Calculated properties

Mo<sub>3</sub>VS<sub>8</sub> (space group Imm2), +0.5% [001] uniaxial strain by DFT (LDA) -> density of states within about 0.4 eV of the Fermi level 0.234 states/eV per atom, energy relative to the unstrained cell 0.293 meV/atom, uniaxial stress, positive in tension 1.119 GPa
ordered Mg<sub>0.5</sub>Zn<sub>0.5</sub>O (space group P3m1), biaxially strained by +1.5% in the (0001) plane by optB88-vdW -> energy relative to the unstrained cell 3.334 meV/atom, mean in-plane stress, positive in tension 2.570 GPa
GdAgSSe (space group I4<sub>1</sub>md) by SevenNet-l3i5 (machine-learned potential) -> volume 24.2 Å³ per atom
In2PAs (space group Pmm2), +4.5% biaxial strain in the (001) plane by GFN1-xTB (tight binding) -> energy relative to the unstrained cell 19.30 meV/atom, mean in-plane stress, positive in tension 2.495 GPa
ordered Ni<sub>2</sub>Ge<sub>0.5</sub>Si<sub>0.5</sub> (space group P-6m2) by DFT-PBEsol -> energy of formation -0.46 eV per atom
TiMoS<sub>3</sub>Se (space group P3m1) by PBE+D3(BJ) -> volume 18.4 Å³ per atom
Rb₂AgMnF₆ (space group Fm3̄m, no. 225), uniaxial [111] strain of -1.6% by vdW-DF-cx -> computed band gap 0.00 eV
MoVS4 (space group P-6m2), -1% uniaxial strain along [1-100] by PBE+D3(BJ) -> mean transverse strain 0.180 %